## the reaction Mo(N(CH3)2)4* → Mo(N(CH3)2)3* + N(CH3)2* on Mo(110) precovered with 11.4 H per nm², 1.75 nm² cell
harmonic transition-state theory on r2SCAN+rVV10//rev-vdW-DF2 results
remark: the same calculation in rev-vdW-DF2 missed its lab check on clean surfaces' barriers; may be too fast, as any rise to the separated fragments isn't counted
log10 of the forward rate constant in s⁻¹ (200 °C): 10.4
log10 of the forward rate constant in s⁻¹ (300 °C): 10.7
log10 of the forward rate constant in s⁻¹ (400 °C): 10.9
log10 of the reaction probability per collision from the gas (300 °C, if the layer doesn't block it): 0.0

## the reaction Ru(chd)* + O* → Ru* + cyclo[CH(O)CH2CH2CHCHCH]* on Ru(10-11), chd: 1,3-cyclohexadiene
harmonic transition-state theory on r2SCAN+rVV10//rev-vdW-DF2 results
remark: the same calculation in rev-vdW-DF2 missed its lab check on barriers; the saddle is only one stage's, and another may be higher; DFT didn't follow the whole path
log10 of the forward rate constant in s⁻¹ (200 °C, per site at unit coverages): -9.4
log10 of the forward rate constant in s⁻¹ (300 °C, per site at unit coverages): -5.6
log10 of the forward rate constant in s⁻¹ (400 °C, per site at unit coverages): -2.9
log10 of the backward rate constant in s⁻¹ (300 °C, per site at unit coverages): 2.8